We ran r²SCAN on InGaZnO$_4$ (space group R3m) doped with 1.4×10²¹ cm⁻³ Ti on 11.1% of the Zn sites (Ga and Zn on separate crystal planes, periodically arranged neutral dopants, cell fixed to the undoped r2SCAN one, spin-orbit interaction omitted) (remark: not checked against measurements; dopant states pin the Fermi level, so the carrier count is an estimate) and found that its mean energy of the minority-spin Ti d level in the conduction band (above the valence band edge) is 4.55 eV, its bottom of the minority-spin Ti d level in the conduction band (above the valence band edge) is 4.39 eV, its top of the minority-spin Ti d level in the conduction band (above the valence band edge) is 4.78 eV, its minority-spin Ti d-level occupancy in the CB is 0.0 % and its share on Ti of the minority-spin Ti d level in the conduction band is 72 %.
We ran r2SCAN + Kubo-Greenwood on PBEsol geometries on randomly located nickel vacancy defects (V_Ni) in orthorhombic nickel silicide (NiSi) in Pnma (mean over directions with stationary atoms, defect-to-lattice-site ratio 6.2:100, or 12% of the nickel positions) (remark: not checked against measurements; a cell changed shape, which a film might not allow) and found that its residual resistivity ρ$_0$ is 59.7 micro-ohm cm and its ratio of residual resistivity ρ$_0$ to defect content is 9.6 μΩ cm per % of sites.
We ran r²SCAN on one impact of a neutral 25 eV Ar atom on bare p(2×2)-reconstructed Si$_{0.5}$Ge$_{0.5}$(100) surface with buckled dimers (incident along the normal, aimed at a point 0.1 Å from the middle of the widest gap between the top atoms, on a line that passes 0.51 Å from Ge 2.9 Å below the top and 1.52 Å from Ge 4.3 Å below the top, slab at 0 K, at the moment of the greatest force on the projectile) (remark: not checked against measurements; one trajectory, not a mean) and found that its relative potential energy (reference: substrate at rest, projectile far from the surface) is 15.56 eV.
We ran RPBE on an isolated Rh adatom at an Ni-alloyed B-type step edge on Rh(111) (Ni in alternate edge sites) (remark: the same calculation in r2SCAN+rVV10 missed its lab check on barriers; functionals disagree on its spin; the slab's magnetism may be an artefact; the added element's arrangement is assumed) and found that its E$_d$ for hopping along the lower side of the step edge is 0.483 eV, its E$_{ES}$ (hopping), descent saddle relative to terrace saddle is 0.366 eV and its saddle-point energy for step descent by exchange relative to the terrace-diffusion saddle point is -0.021 eV.
We ran r²SCAN on a Zn atom (bonded to 4 O; 3.18 Å from the defect) at interstitial H (charge +1; as a hydroxyl; nearest metals In at 2.5 Å, Ga at 2.5 Å, Zn at 2.5 Å, In at 2.5 Å and In at 3.0 Å) in amorphous InGaZnO4 (remark: such values missed their lab check; a learned potential made the glass) and found that its ⁶⁷Zn quadrupole coupling constant (C_Q) is 20.2 MHz and its η$_Q$ is 0.36.
We ran DLPNO-CCSD(T)/CBS//B3LYP-D4 plus ωB97M-V/SMD solvation on Si–Si oxidation by HO$_2$⁻(aq) in silicon modeled as the Si(OH)$_2$F-SiH$_3$ cluster (multistep oxidation in 1 M etchant with 3 extra explicit solvent waters) (remark: this method missed its lab check) and found that its free energy of activation ΔG$_{act}$ (25 °C, max. rise from reactants or any prior minimum) is 29.5 kJ/mol and its log10 k (Eyring, per bond, k in s⁻¹, 25 °C, 1 M etchant) is 7.6.
We ran r2SCAN-D4/SMD//B3LYP-D4 on the aqueous cleavage of the Si-O bond of Si(CH2NH2)(OH)2-OSiH3 (a cluster model of a low-k film or a silane's monolayer) by HF2⁻ (3 additional explicit water molecules, 1 M etchant, associative mechanism) (remark: this method missed its lab check) and found that its complexation free energy at 25 °C (reactant complex minus separated reactants) is -49.0 kJ/mol, its relative Gibbs energy of TS1 (Si-F formation, 25 °C, separated reactants taken as zero) is -25.4 kJ/mol, its ΔG$_{IM}$ relative to the sum of the isolated reactants (adduct intermediate, T = 25 °C) is -43.6 kJ/mol, its Gibbs energy at 25 °C of the second transition state, where the silicon–oxygen bond breaks, referenced to infinitely separated reactants is -3.5 kJ/mol and its Gibbs free energy of the product complex relative to the separated reactants at 25 °C is -36.7 kJ/mol.
We ran r2SCAN+rVV10 on one Ar atom in amorphous Nb2O5 (at one cell's bottleneck, in a ring of 5 Nb and 5 O atoms, centred 1.91 Å from the nearest atom of the undisturbed glass, closest contact Ar to O 2.48 Å, at the transition state) (remark: a learned potential made the glass; bonds of the glass change) and found that its net Bader charge of the argon atom is 0.00 e, its largest shift in position of a host atom is 0.63 Å, its host strain energy is 1.21 eV and its residual E$_{strain}$ (gas removed) is 0.11 eV.
We ran HSE06 on r2SCAN geometries on an O atom (bonded to 2 In and 2 Ga; 2.51 Å from the defect) at interstitial H (charge +1; as a hydroxyl; nearest metals Ga at 2.3 Å, In at 2.5 Å, In at 2.5 Å, Ga at 2.7 Å and Ga at 2.9 Å) in amorphous In-Ga-O with In:Ga = 1:2 (remark: such values missed their lab check; a learned potential made the glass) and found that its ¹⁷O quadrupole coupling constant (C_Q) is -3.25 MHz.
We ran PBE0-D3(BJ) on gaseous AlH2(OtBu) and found that its electric dipole moment is 1.14 D, its highest occupied molecular orbital (HOMO) energy is -7.82 eV, its computed HOMO–LUMO gap is 6.83 eV, its ZPE is 365.5 kJ/mol, its standard-state entropy at 298 K is 374 J/(mol K) and its ω of the strongest IR band (harmonic) is 780 cm-1.
We ran ωB97M-V/SMD//B3LYP-D4 with no outer waters on the VO$_2$Cl$_2$(OH)²⁻ ion in water solution (five-coordinate TBP, S = 0) and found that its partial charge on V from IAO population analysis is 1.31 e, its average intrinsic atomic orbital (IAO) charge per Cl ligand is -0.67 e, its IAO charge on the hydroxide ligand is -0.59 e, its mean intrinsic atomic orbital (IAO) charge per oxo group is -0.69 e and its charge of the most positive hydrogen atom in the intrinsic atomic orbital basis is 0.373 e.
We ran HSE06 ΔSCF on r2SCAN+rVV10 geometries on a surface Hf atom (bonded to 5 O and N, and to Cl of the adsorbate; 1.2 Å below the adsorbate-free surface's top heavy atom) beside the adsorbed product of the step N-H* + HfCl4 → N-HfCl3* + HCl on aminated m-HfO$_2$(001) surface with bridging NH$_2$ and bridging OH coverages of 3.8 and 3.8 nm⁻², respectively (0.95 nm⁻² coverage) (remark: its lab check passed, but had no case like this; the surface is metastable, as it has a lower form; the product may have lower forms; less sure for a transition metal in a compound) and found that its Hf 4f7/2 binding energy shift relative to the substrate peak is -0.22 eV.